DFT results

Q: What does r2SCAN meta-GGA give for an O vacancy in amorphous Ga-Zn oxide (Ga:Zn = 1:5) (remark: a learned potential made the glass; not checked against measurements)?
A: The standard deviation over samples of the long-range migration barrier from the deepest site (charge +2) is 0.15 eV.

Q: What does HISS give for interstitial H in amorphous In-Ga-Zn oxide (In:Ga:Zn = 5:1:3) (remark: a learned potential made the glass; the activation energy is too high, to judge by measurements)?
A: The standard deviation over samples of the long-range migration barrier from the deepest site (charge +1) is 0.21 eV.

Task: estimate the r2SCAN meta-GGA result for H_i defect in amorphous In-Ge oxide, cation ratio In:Ge = 5:1 (remark: a learned potential made the glass; the activation energy is too high, to judge by measurements on In-Ga-Zn oxides).
Answer: standard deviation over samples of the long-range migration barrier from the deepest site (charge +1) 0.15 eV

Task: estimate the HISS result for H_i defect in amorphous In-Ti oxide, cation ratio In:Ti = 5:1 (remark: a learned potential made the glass; the activation energy is too high, to judge by measurements on In-Ga-Zn oxides).
Answer: standard deviation over samples of the long-range migration barrier from the deepest site (charge +1) 0.19 eV

Task: estimate the HSE06 (relaxed in HSE06) result for interstitial H in amorphous In-Ga-Zn-O with an In:Ga:Zn atomic ratio of 10:1:1 (remark: a learned potential made the glass; the activation energy is too high, to judge by measurements).
Answer: standard deviation over samples of the long-range migration barrier from the deepest site (charge +1) 0.15 eV